Calculated properties

Within r2SCAN on HSE06 geometries, the vacancy–Sc complex (V_O–Sc_Hf) in m-hafnium(IV) oxide (charge 0, spin 1/2, on the O site with 3 Hf at a mean 2.08 Å, about C1 symmetry, nucleus: Hf with 6 O at 2.04 to 2.22 Å, 3.43 Å from the atom with the most spin) (remark: hardly checked against measurements for such a metal; the orbital term is left out, and may be large; the isotropic part lacks core polarization) is found to have an isotropic ¹⁷⁷Hf hyperfine coupling a of 83.3 MHz and an axial ¹⁷⁷Hf hyperfine coupling b (A∥ = a + 2b) of 9.21 MHz.